Calculated properties

According to TASK on r2SCAN geometries, Zn2SnO4 (P4122) with Mo on 12.5% of the Zn sites (3.1×10²¹ cm⁻³) (periodic array of neutral dopants, site beside 6 O, at the undoped r2SCAN lattice, no spin-orbit coupling) (remark: not checked against measurements; the valence band edge is ill-defined) has a calculated mean energy of the majority-spin Mo d level in the gap (above the valence band edge) of 1.85 eV, a calculated bottom of the majority-spin Mo d level in the gap (above the valence band edge) of 1.48 eV, a calculated top of the majority-spin Mo d level in the gap (above the valence band edge) of 2.05 eV, a filling of the majority-spin Mo d level in the gap of 100 % and a share on Mo of the majority-spin Mo d level in the gap of 78 %.